{"formula": "beta-Si3N4", "case": "P atom occupying a Si lattice site, spin-polarized, total moment 0 μB at charge state +1 and 1 μB at charge state 0", "xc": "HSE06 + one-dimensional multiphonon theory", "remark": "one charge is never the lowest (negative U); from an extrapolated curve; near or past the s-wave limit, so it only shows fast capture; such values missed their lab check badly, and real capture can be far faster", "σn(T = 300 K) for direct multiphonon capture of an electron at a defect of charge +1 [cm²]": 8.8e-13, "σn(T = 150 K) for direct multiphonon capture of an electron at a defect of charge +1 [cm²]": 1.9e-12, "σn(T = 450 K) for direct multiphonon capture of an electron at a defect of charge +1 [cm²]": 5.4e-13, "nonradiative electron capture coefficient at 300 K, direct multiphonon emission, for a center initially in charge state +1 [cm³/s]": 1.2e-05, "apparent activation energy for thermally activated electron capture, from σn(T) near 300 K, capture at charge +1 [eV]": -0.03}
{"formula": "monoclinic HfO2", "sg": "P21/c, No. 14", "case": "Pd atom occupying a Hf lattice site, spin-polarized, total moment 2 μB at charge state +2 and 1 μB at charge state +1", "xc": "HSE06 + one-dimensional multiphonon theory", "remark": "the host also self-traps holes; such values missed their lab check badly, and real capture can be far faster", "hole capture cross section by direct multiphonon emission at 300 K for the defect in charge state +1 [cm²]": 1.7e-19, "hole capture cross section by direct multiphonon emission at 150 K for the defect in charge state +1 [cm²]": 2.5e-21, "hole capture cross section by direct multiphonon emission at 450 K for the defect in charge state +1 [cm²]": 1.2e-18, "hole capture coefficient Cp at 300 K by direct multiphonon capture, initial charge state +1 [cm³/s]": 1.1e-12, "apparent activation energy Eσ for hole capture at charge +1, from the cross-section near 300 K [eV]": 0.14}